First-principles data

Calculations on dissolved Fe in TaSi2 [P6222] (rich limits set by the pure elements or spontaneous vacancies, ignoring other compounds) with RPBE on r2SCAN geometries (remark: the same calculation in r2SCAN missed its lab check; this route is in doubt) yield an equilibrium activation energy for diffusion by the Ta vacancy mechanism, relative to its most stable site (Ta-rich limit) of 9.28 eV and an activation energy for Ta-vacancy-mediated diffusion at equilibrium under Si-rich conditions, referenced to the most stable site of 6.62 eV.